Crystal	Symmetry	System	Theory	Result
monoclinic In5GaNAs5	Cm	uniaxial [001] strain of +1.5%	DFT (PBEsol)	lattice constant a 15.21 Å; lattice constant b 4.120 Å; lattice constant c 9.884 Å; density 5.752 g/cm³; mean distance to the nearest neighbour 2.423 Å; shortest distance from N to its first shell of neighbours 1.987 Å
trigonal TaMoN2	P-3m1	-	DFT (PBE)	lattice constant a 2.892 Å; lattice constant c 5.784 Å; density 12.09 g/cm³; mean distance to the nearest neighbour 2.205 Å
monoclinic ZrTa5C6	P2/m	(001) biaxial strain, ε = -2%	DFT (PBEsol)	lattice constant a 5.370 Å; lattice constant b 3.103 Å; lattice constant c 7.867 Å; density 13.53 g/cm³; mean distance to the nearest neighbour 2.206 Å; shortest distance from Ta to its first shell of neighbours 2.191 Å
trigonal Pd3AgCuIn	P3m1	-	DFT (PBEsol)	lattice constant a 4.408 Å; lattice constant c 5.425 Å; density 11.01 g/cm³; mean distance to the nearest neighbour 2.657 Å
hexagonal ordered Ti2Ge0.5Si0.5	P-6m2	pressure: 6 GPa	DFT (PBE)	lattice constant a 4.416 Å; lattice constant c 5.276 Å; density 5.446 g/cm³; mean distance to the nearest neighbour 2.568 Å; mean distance from the Ti site to its first shell of neighbours 2.787 Å
monoclinic LaYCo4P4	C2/m	non-spin-polarized	DFT (PBE)	lattice constant a 10.38 Å; lattice constant b 3.874 Å; lattice constant c 7.755 Å; density 6.746 g/cm³; mean distance to the nearest neighbour 2.385 Å
orthorhombic Hf3Co2Si3	Cmcm	-	DFT (PBE)	lattice constant a 3.825 Å; lattice constant b 9.938 Å; lattice constant c 12.80 Å
orthorhombic ordered Mg0.75Zn0.25O	Imm2	uniaxial [100] strain of +1%	DFT (PBE)	lattice constant a 3.550 Å; lattice constant b 8.574 Å; lattice constant c 6.036 Å; density 3.657 g/cm³; mean distance to the nearest neighbour 2.027 Å; shortest distance from Mg to its first shell of neighbours 2.020 Å
orthorhombic RuCoNi3Al5	Amm2	uniaxial [010] strain of +3%	DFT (PBE)	lattice constant a 2.933 Å; lattice constant b 4.197 Å; lattice constant c 20.38 Å; density 6.236 g/cm³; mean distance to the nearest neighbour 2.495 Å; shortest distance from Ni to its first shell of neighbours 2.483 Å
monoclinic TiVWGe6	P2	-	DFT (PBE)	lattice constant a 4.881 Å; lattice constant b 6.700 Å; lattice constant c 4.892 Å; density 8.596 g/cm³; mean distance to the nearest neighbour 2.628 Å; β of the conventional cell 119.8 °
trigonal Ag6TiMn2F18	P-3m1	-	PBE+U	lattice constant a 9.925 Å; lattice constant c 4.843 Å
MgZnSi2N4	P21	+0.75% biaxial strain in the (001) plane	DFT (PBEsol)	lattice constant a 5.292 Å; lattice constant b 5.059 Å; lattice constant c 6.311 Å; density 3.968 g/cm³; mean distance to the nearest neighbour 1.825 Å; shortest distance from Zn to its first shell of neighbours 2.042 Å
orthorhombic Ru5Ni3	Pmm2	(001) biaxial strain, ε = -3.6%	DFT (PBEsol)	lattice constant a 2.555 Å; lattice constant b 3.978 Å; lattice constant c 9.369 Å; density 11.88 g/cm³; mean distance to the nearest neighbour 2.494 Å; shortest distance from Ni to its first shell of neighbours 2.483 Å
orthorhombic SnGeSi4	Imm2	-	DFT (PBEsol)	lattice constant a 3.992 Å; lattice constant b 3.998 Å; lattice constant c 16.98 Å; density 3.721 g/cm³; mean distance to the nearest neighbour 2.421 Å
monoclinic AuNaTe4	P2/c	pressure: 4 GPa	r2SCAN meta-GGA	lattice constant a 9.096 Å; lattice constant b 4.388 Å; lattice constant c 10.03 Å; density 7.055 g/cm³; mean distance to the nearest neighbour 2.715 Å; shortest distance from Te to its first shell of neighbours 2.650 Å
tetragonal ordered In0.75Ga0.25Te	I422	pressure: 1 GPa	r2SCAN meta-GGA	lattice constant a 8.336 Å; lattice constant c 7.129 Å; density 6.199 g/cm³; mean distance to the nearest neighbour 2.998 Å; shortest distance from Ga to its first shell of neighbours 3.527 Å; longest distance from Ga to its first shell of neighbours 3.565 Å
ScCu2InO4	P2/m	-3% uniaxial strain along [100]	DFT (PBEsol)	lattice constant a 5.494 Å; lattice constant b 3.284 Å; lattice constant c 6.027 Å; density 5.604 g/cm³; mean distance to the nearest neighbour 1.900 Å; shortest distance from O to its first shell of neighbours 1.818 Å
monoclinic Zn3In2Si3N8	Pm	-	DFT (PBEsol)	lattice constant a 5.652 Å; lattice constant b 3.129 Å; lattice constant c 10.47 Å; density 5.587 g/cm³; mean distance to the nearest neighbour 1.843 Å; β of the conventional cell 92.61 °
tetragonal Cu2InGaTe4	I-4	uniaxial [001] strain of +3%	DFT (PBEsol)	lattice constant a 6.012 Å; lattice constant c 12.54 Å; density 6.022 g/cm³; mean distance to the nearest neighbour 2.599 Å; shortest distance from Te to its first shell of neighbours 2.553 Å; longest distance from Te to its first shell of neighbours 2.804 Å
orthorhombic PbVBO4	Cmce	-	PBE+U	lattice constant a 11.20 Å; lattice constant b 9.586 Å; lattice constant c 6.392 Å
trigonal GaIn5N6	P3m1	-	DFT (PBEsol)	lattice constant a 3.479 Å; lattice constant c 16.96 Å; density 6.798 g/cm³; mean distance to the nearest neighbour 2.100 Å; shortest distance from N to its first shell of neighbours 1.931 Å; longest distance from N to its first shell of neighbours 2.180 Å
orthorhombic Gd4Sc5Ag5Ge8	Immm	-	PBE+U	lattice constant a 4.177 Å; lattice constant b 10.05 Å; lattice constant c 21.98 Å
cubic BaCaHfSnO6	F-43m	-	DFT (PBEsol)	lattice constant a 8.188 Å; density 6.904 g/cm³; mean distance to the nearest neighbour 2.216 Å
triclinic ordered Hf0.75Zr0.25O2	P1	(001) biaxial strain, ε = +1.5%	r2SCAN meta-GGA	lattice constant a 5.100 Å; lattice constant b 5.130 Å; lattice constant c 5.187 Å; density 9.235 g/cm³; mean distance to the nearest neighbour 2.072 Å; shortest distance from Hf to its first shell of neighbours 2.038 Å